Calculated properties

According to r2SCAN meta-GGA, an O atom (bonded to 2 In and 2 Zn; 2.22 Å from the defect) at an O vacancy (charge +2; the missing O was bonded to 3 In and 1 Zn; nearest metals Zn at 2.0 Å, In at 2.2 Å, In at 2.6 Å, Zn at 2.8 Å and In at 3.2 Å) in In-Ga-Zn oxide (amorphous, 2:1:2 metal atomic ratio) (remark: not checked against measurements; a learned potential made the glass; without the cell's charged background, about 0.2 eV higher per unit of positive charge; with the core hole its sign may differ) has an O 1s binding energy shift without final-state effects, relative to the O average in the defect-free film of 0.00 eV and a defect-induced initial-state shift in the O 1s binding energy of the same atom of 0.09 eV.
According to r2SCAN meta-GGA, an O atom (bonded to 3 Ga; 3.17 Å from the defect) at an O vacancy holding one H (charge -1; as H on metal; the missing O was bonded to 1 Ga and 3 Zn; nearest metals Zn at 1.7 Å, Ga at 1.8 Å, Zn at 2.1 Å, Zn at 2.1 Å and Ga at 3.4 Å) in amorphous In-Ga-Zn oxide (In:Ga:Zn = 1:3:6) (remark: not checked against measurements; a learned potential made the glass; it may ionize in a larger cell; metals trap two of the electrons, and in HSE06 such forms are almost never as stable as charge +1; without the cell's charged background, about 0.2 eV higher per unit of positive charge; with the core hole its sign may differ) has an O 1s binding energy shift without final-state effects, relative to the O average in the defect-free film of 0.45 eV and a defect-induced initial-state shift in the O 1s binding energy of the same atom of -0.06 eV.
At the r2SCAN meta-GGA level, an O atom (bonded to 3 In and 1 Zn; 3.48 Å from the defect) at an O vacancy with one H 2.1 Å away (charge -1; as H on metal; the missing O was bonded to 2 In and 1 Ga; the metals nearest to the vacant site are Ga at 1.5 Å, In at 1.7 Å, In at 2.3 Å, Ga at 3.8 Å and In at 3.9 Å) in In-Ga-Zn oxide (amorphous, 2:1:1 metal atomic ratio) (remark: not checked against measurements; a learned potential made the glass; metals trap two of the electrons, and in HSE06 such forms are almost never as stable as charge +1; without the cell's charged background, about 0.2 eV higher per unit of positive charge; with the core hole its sign may differ) shows an O 1s binding energy shift without final-state effects, relative to the O average in the defect-free film of 0.06 eV and a defect-induced initial-state shift in the O 1s binding energy of the same atom of -0.20 eV.
According to r2SCAN meta-GGA, an O atom (bonded to 3 Ga; 2.68 Å from the defect) at an O vacancy holding two H (charge 0; as two H on metals; the missing O was bonded to 1 Ga and 3 Zn; nearest metals Zn at 2.0 Å, Ga at 2.2 Å, Zn at 2.3 Å, Zn at 2.3 Å and Ga at 3.3 Å) in amorphous ternary oxide containing gallium and zinc in a mole ratio of 1 to 2 (remark: not checked against measurements; a learned potential made the glass; with the core hole its sign may differ) has an O 1s binding energy shift without final-state effects, relative to the O average in the defect-free film of 0.61 eV and a defect-induced initial-state shift in the O 1s binding energy of the same atom of -0.30 eV.
At the r2SCAN meta-GGA level, an O atom (bonded to 2 In and 1 Zn; to 2 In and 2 Zn without the defect; 2.64 Å from the defect) at interstitial H (charge -1; as H on metal; nearest metals Zn at 1.7 Å, In at 2.0 Å, Zn at 2.7 Å, In at 2.8 Å and Zn at 2.9 Å) in amorphous ternary oxide containing indium and zinc in a mole ratio of 1 to 2 (remark: not checked against measurements; a learned potential made the glass; usually not the lowest form at this charge; includes a lasting rearrangement of the glass; without the cell's charged background, about 0.2 eV higher per unit of positive charge; with the core hole its sign may differ) shows an O 1s binding energy shift without final-state effects, relative to the O average in the defect-free film of -0.25 eV and a defect-induced initial-state shift in the O 1s binding energy of the same atom of -0.32 eV.
According to r2SCAN meta-GGA, an O atom (bonded to 1 In and 3 Zn; 3.94 Å from the defect) at an O vacancy (charge 0; the missing O was bonded to 2 In and 1 Zn; nearest metals Zn at 1.2 Å, In at 1.9 Å, In at 2.1 Å, Zn at 3.2 Å and Zn at 3.4 Å) in amorphous ternary oxide containing indium and zinc in a mole ratio of 1 to 3 (remark: not checked against measurements; a learned potential made the glass; with the core hole its sign may differ) has an O 1s binding energy shift without final-state effects, relative to the O average in the defect-free film of 0.15 eV and a defect-induced initial-state shift in the O 1s binding energy of the same atom of -0.03 eV.
At the r2SCAN meta-GGA level, an O atom (bonded to 4 Zn; 3.25 Å from the defect) at an O vacancy (charge 0; the missing O was bonded to 4 Zn; nearest metals Zn at 1.7 Å, Zn at 1.7 Å, Zn at 1.8 Å, Zn at 2.4 Å and Zn at 3.2 Å) in amorphous ternary oxide containing indium and zinc in a mole ratio of 1 to 5 (remark: not checked against measurements; a learned potential made the glass; with the core hole its sign may differ) shows an O 1s binding energy shift without final-state effects, relative to the O average in the defect-free film of 0.29 eV and a defect-induced initial-state shift in the O 1s binding energy of the same atom of -0.02 eV.
According to r2SCAN meta-GGA, an O atom (bonded to 2 Ga and 1 Zn; 2.88 Å from the defect) at an O vacancy holding one H (charge +1; as H on metal; the missing O was bonded to 2 Ga and 1 Zn; nearest metals Ga at 1.9 Å, Ga at 2.0 Å, Zn at 2.6 Å, Zn at 3.0 Å and Zn at 3.4 Å) in amorphous ternary oxide containing gallium and zinc in a mole ratio of 1 to 5 (remark: not checked against measurements; a learned potential made the glass; without the cell's charged background, about 0.2 eV higher per unit of positive charge; with the core hole its sign may differ) has an O 1s binding energy shift without final-state effects, relative to the O average in the defect-free film of 0.43 eV and a defect-induced initial-state shift in the O 1s binding energy of the same atom of 0.30 eV.